| Crystal | Space group | Method | Absorption of a small sphere in water (400 to 700 nm) [μm²/μm³] | Absorption of a small sphere in water (700 to 1350 nm) [μm²/μm³] |
|---|---|---|---|---|
| PbTaSe2 | P-6m2 | r²SCAN | 14 | 7.9 |
| W4MoCr | P4/mmm | r²SCAN | 9.8 | 4.7 |
| Cu2AgZn2Ga2 | C2/m | r²SCAN | 10 | 2.2 |
| Ba2AgGa4Al3 | P-4m2 | r²SCAN | 13 | 6.0 |
| Y6Pt13Ga4 | Im-3m | r²SCAN | 15 | 4.4 |
| Hg3Tl | Pm-3m | r²SCAN | 16 | 8.4 |
| TaWB2 | Pmc21 | r²SCAN | 15 | 4.6 |
| ScFeNiAl | F-43m | r²SCAN | 18 | 5.5 |
| SrCaAgGe | F-43m | r²SCAN | 19 | 7.6 |
| AgZn4Al | F-43m | r²SCAN | 6.5 | 1.9 |
| YTe | P63/mmc | r2SCAN+rVV10 | 32 | 8.0 |
| titanium tritelluride | Cmcm | r2SCAN+rVV10 | 10 | 4.7 |
| Y2Ir2Si | C2/c | r²SCAN | 15 | 5.9 |
| LaSc2Cu4Al | R-3m | r²SCAN | 25 | 4.2 |
| MgAgGa2 | I4/mmm | r²SCAN | 6.3 | 1.6 |
| Y2H2S | P-3m1 | r²SCAN | 30 | 9.6 |
| HfCo4Ag | F-43m | r²SCAN | 16 | 4.0 |
| ScTe5 | Cm | r2SCAN+rVV10 | 12 | 5.5 |
| BaZnSn | P63/mmc | r²SCAN | 14 | 4.0 |
| Ca2Au8Zn3Ga | C222 | r²SCAN | 20 | 4.0 |
| Ti3Mn2Co | P4/mmm | r²SCAN | 8.8 | 4.7 |
| Ra2ScReO6 | Fm-3m | r²SCAN | 0.83 | 10 |
| MgMo2Si2 | P4/mbm | r²SCAN | 9.0 | 1.9 |
| Y2Ni5Cu5 | Pmmm | r²SCAN | 18 | 3.8 |
| Sr2Pt3ZnSn4 | P-4m2 | r²SCAN | 27 | 6.5 |
| ScRu2Sb | Fm-3m | r²SCAN | 8.1 | 1.8 |
| Rh6AuGa5 | Cmmm | r²SCAN | 14 | 5.5 |
| La5Ag3 | P63/mcm | r²SCAN | 27 | 4.2 |
| TaMo3Se2S6 | Pmm2 | r2SCAN+rVV10 | 4.9 | 1.0 |
| Nb3Ru3Ge2Si | P31m | r²SCAN | 9.4 | 3.8 |
| Li4Hg4In3 | P2/m | r²SCAN | 12 | 2.1 |
| BaZnAl3 | I4mm | r²SCAN | 12 | 5.7 |